When Cu3PO4 (P-3m1, #164) is calculated with r2SCAN (remark: doubtful), the hole effective mass mh* harmonically averaged over directions is 2.547 m_0.

When KLaSTe (R3m, #160) is calculated with r2SCAN, the hole effective mass mh* harmonically averaged over directions is 0.669 m_0.

When Ga3PAsSb (C222_1, #20) is calculated with r2SCAN, the hole effective mass mh* harmonically averaged over directions is 0.151 m_0.

When PbHg2ZnS4 (R3m) is calculated with r²SCAN+rVV10, the hole effective mass mh* harmonically averaged over directions is 0.427 m_0.

When K3NbSe4 (I-43m) is calculated with r²SCAN-L, the hole effective mass mh* harmonically averaged over directions is 1.083 m_0.

When HfSiC2 (P6_3mc, #186) is calculated with r2SCAN, the hole effective mass mh* harmonically averaged over directions is 0.503 m_0, the isotropic shear modulus μ (Hill approximation) is 64.77 GPa, the Hill-averaged Young's modulus is 173.0 GPa, the C11 is 298.3 GPa and the C12 is 99.24 GPa.

When B5P3AsSb (R3m) is calculated with r2SCAN (remark: doubtful: the gap is so narrow that the bands may be inverted), the hole effective mass mh* harmonically averaged over directions is 0.291 m_0.

We ran rSCAN on ZrGeO4 (Cmmm, #65) and found that its hole effective mass mh* harmonically averaged over directions is 1.718 m_0.

When H2AsPZrO6 (P3, #143) is calculated with LDA, the hole effective mass mh* harmonically averaged over directions is 1.463 m_0, the isotropic shear modulus μ (Hill approximation) is 25.12 GPa, the Hill-averaged Young's modulus is 58.35 GPa, the maximum phonon frequency at Γ (simulation cell) is 2448 cm-1, the excess enthalpy over a mechanical mixture of P-3 H2P2ZrO6 and P-3 H2As2ZrO6 is 4.237 meV per atom and the polycrystalline Poisson's ratio ν (Hill average) is 0.161.

We ran AK13 on Ga3AlAs2Sb2 (P3m1, #156) (remark: doubtful: the gap is so narrow that the bands may be inverted) and found that its hole effective mass mh* harmonically averaged over directions is 0.154 m_0.

We ran r2SCAN on CuCd2InS4 (I-42m, #121) and found that its hole effective mass mh* harmonically averaged over directions is 0.393 m_0.

We ran vdW-DF-cx on Ba2TcH7 (Cm) and found that its hole effective mass mh* harmonically averaged over directions is 4.308 m_0.

We ran HLE17 on InSbO3 (R3m, #160) and found that its hole effective mass mh* harmonically averaged over directions is 2.336 m_0.

When ZrGe2C3 (Imm2) is calculated with EV93, the hole effective mass mh* harmonically averaged over directions is 0.686 m_0.

We ran PBEsol on Ge2Al3GaO8 (P1, #1) (remark: doubtful) and found that its hole effective mass mh* harmonically averaged over directions is 2.101 m_0.

When Sr2CaMg6N6 (P-31m) is calculated with PBEsol, the hole effective mass mh* harmonically averaged over directions is 0.467 m_0, the isotropic shear modulus μ (Hill approximation) is 75.26 GPa, the Hill-averaged Young's modulus is 181.4 GPa, the maximum phonon frequency at Γ (simulation cell) is 514.7 cm-1, the excess enthalpy over a mechanical mixture of P-3m1 SrMg2N2 and P-3m1 CaMg2N2 is 7.914 meV per atom and the polycrystalline Poisson's ratio ν (Hill average) is 0.205.